{"compound": "Ru", "space_group": "Fm-3m", "system": "in shear on (111) along [1-10], other stresses relaxed", "method": "DFT (PBEsol)", "shear force per unit deformed area at 1.4% shear strain [GPa]": 2.17, "shear force per unit deformed area at 3.5% shear strain [GPa]": 5.44, "shear force per unit deformed area at 7% shear strain [GPa]": 11.3}
{"compound": "ruthenium monosilicide", "space_group": "No. 221", "system": "(110)[001] shear with a fixed superimposed hydrostatic pressure of 8 GPa, other stresses relaxed to their hydrostatic values, stress and strain in excess of the hydrostatic preload", "method": "DFT (PBEsol)", "shear force per unit deformed area at 1.4% shear strain [GPa]": 1.28, "shear force per unit deformed area at 3.5% shear strain [GPa]": 3.46, "shear force per unit deformed area at 7% shear strain [GPa]": 7.48, "shear force per unit deformed area at 10.5% shear strain [GPa]": 11.3}
{"compound": "germanium", "space_group": "No. 227", "system": "ordered alloy formed by replacing 1 out of every 16 Ge atoms with O, charge-neutral Ge15O supercell, space group Imm2, sheared along [11-2] on the (111) plane, all other stresses zero", "method": "RPBE", "remark": "the cell distorts with no load, and only one orientation of that was followed", "shear force per unit deformed area at 1.4% shear strain [GPa]": 0.38, "shear force per unit deformed area at 3.5% shear strain [GPa]": 0.92, "shear force per unit deformed area at 7% shear strain [GPa]": 1.72, "shear force per unit deformed area at 10.5% shear strain [GPa]": 2.39, "shear force per unit deformed area at 14% shear strain [GPa]": 2.90, "shear force per unit deformed area at 17.5% shear strain [GPa]": 3.28}